Computed values

| Formula | Symmetry | Theory | K_0 [GPa] |
|---|---|---|---|
| Sc5SbTe4 | I4/m | r2SCAN+rVV10 | 70 |
| CrPS | P213 | DFT-r2SCAN | 107 |
| IrRh3Ca2 | R-3m | DFT-r2SCAN | 146 |
| Rh7Ba3Si2 | R-3m | DFT-r2SCAN | 97 |
| Mg4Pd5Bi | P4/mmm | DFT-r2SCAN | 103 |
| AgPdTi | P4/nmm | DFT-r2SCAN | 129 |
| Pt7Cr | Fm-3m | DFT-r2SCAN | 251 |
| Mo3VGaS8 | R3m | DFT-r2SCAN | 93 |
| MoYO4 | C2/c | r2SCAN+U | 163 |
| CrMoP | P-62m | DFT-r2SCAN | 208 |
| Nd2BiO2 | I4/mmm | DFT-r2SCAN | 69 |
| cobaltomenite (CoSeO3·2H2O) | - | r2SCAN+U | 52 |